Simulation summary

compound & space group & theory & calculated Eg^SOC [eV] & density ρ [g/cm³] & decomposition energy (negative if stable) [meV/atom] \\
\hline
In16Ga15Si2P31 & Pm & HSEsol & 0.54 & 4.52 & 50 \\